Simulation summary

We ran RPBE//r2SCAN+rVV10 on the etch step *HfCl2 + *O + HF(g) + HF(g) → *HfCl2-F + *O-H + HF(g) (HF splitting its H-F bond over HfCl2 and O, with a second HF as the proton's relay) on chlorinated m-HfO2(-111) with Cl coverages of 2.3 nm⁻² terminal and 6.9 nm⁻² bridging (at a site where one Hf atom starts bonded to O at 1.98, O at 2.03, O at 2.06, O at 2.17, O at 2.31, Cl at 2.42, Cl at 2.73 Å, 1.31 nm² cell) (remark: not checked against measurements; includes the strain of a crowded layer) and found that its total co-adsorption energy of the two molecules in the initial state, negative for binding is -0.24 eV, its energy of reaction between the separated reactants and the separated products is 1.42 eV, its overall reaction energy at the most favorable site found, separated reactants to separated products is -0.27 eV and its ΔE from separated reactants to adsorbed products, prior to desorption is 1.20 eV.
We ran r2SCAN+rVV10 on the etch step (*Si)(*SiH)2SiH + H2O(g) + H2O(g) → (*Si)(*SiH)2Si(OH) + H2(g) + H2O(g) (H2O replacing H, with a second H2O as the proton's relay) on H-terminated Si(110) (one H per surface Si atom) (1.25 nm² cell) (remark: not checked against measurements) and found that its energy change on co-adsorbing the two unreacted molecules (negative means bound) is -0.53 eV, its net energy change from isolated reactants to isolated products is -0.62 eV, its reaction energy before product desorption (relative to isolated reactants) is -0.93 eV and its ΔE_des for removal of both gas-phase products is 0.31 eV.